Crystal; Space group; Functional; Remark; E_form [eV atom⁻¹]
Ga₂Zn; C2/m, monoclinic; DFT (PBEsol); -; 0.03
Ag₅Sn; P-62m, hexagonal; PET-OMAD-S (machine-learned potential); -; -0.03
NbRu₂Al; Fm-3m, cubic; PET-MAD-S 1.6 (machine-learned potential); -; -0.76
MnRhPtAl; F-43m, cubic; DFT (r2SCAN); -; -0.90
Ni₆InSb; P-6m2, hexagonal; vdW-DF2; -; 0.01
C₅P₄; R3c, rhombohedral; r2SCAN+D3(BJ); -; 1.16
Pb5Se4Te; R3m; DFT (LDA); doubtful: it includes the strain energy of another functional's geometry; -0.31
SbRuF₆; R-3, rhombohedral; hybrid DFT (HSE06); doubtful: it relaxed to a cell whose proportions differ from the given one's by over 8%; -2.04
InGaPAs; P222₁, orthorhombic; DFT (PBEsol); -; -0.25
Hf₂AlN₃; Immm, orthorhombic; hybrid DFT (HSE06); -; -1.43
MgZnSe₂; R-3m, rhombohedral; DFT (r2SCAN); -; -0.98
TiCuGeSi; P4/nmm, tetragonal; DFT (r2SCAN); -; -0.38
NbMoSi4; C2/m; r2SCAN+D3(BJ); -; -0.50
K₂MgTe₂; Ibam, orthorhombic; DFT (PBEsol); -; -1.02
Sc₂Ti₃N₄; P-3m1, trigonal; DFT (PBEsol); -; -1.82
In3SnPb2Sb3; R3; DFT (LDA); doubtful: it includes the strain energy of another functional's geometry; 0.02
Zn2GeO4; Cmmm; r2SCAN-L; -; -1.58
Rh4GaAl3; P4/mmm; DFT (r2SCAN); -; -1.06
Al4PBiSb2; R3m; DFT (LDA); doubtful: it includes the strain energy of another functional's geometry; -0.12
ZnTiGa₂; P4/mmm, tetragonal; RPA@r2SCAN; -; -0.39
Sc₂Ru₃Ga; Cmmm, orthorhombic; PET-MAD-S 1.6 (machine-learned potential); -; -0.56
CaBiBO₄; C2/m, monoclinic; DFT (LDA); doubtful: it includes the strain energy of another functional's geometry; -2.54
V4Al3; I4/mmm; hybrid DFT (HSE06); doubtful: it includes the strain energy of another functional's geometry; -0.29
BaCdOTe; P6₃mc, hexagonal; DFT (r2SCAN); -; -1.76
Ba₂HgO₃; R-3m, rhombohedral; WC; -; -2.03
KInC₂O₆; R-3, rhombohedral; DFT (PBEsol); -; -1.67
Ca₃As₂P; P-62m, hexagonal; hybrid DFT (HSE06); -; -1.20
PtCl3I; C2/m; DFT (LDA); doubtful: it includes the strain energy of another functional's geometry; -0.63
Sr₂Pd₂Au₂SiGe₃; C2, monoclinic; r2SCAN+SOC; -; -0.64
TiCuAl₂; R3m, rhombohedral; hybrid DFT (HSE06); -; -0.21
TiNbCN; P4mm, tetragonal; hybrid DFT (HSE06); -; -1.16
In4BiSb3S4; P1; r2SCAN+D3(BJ); -; -0.48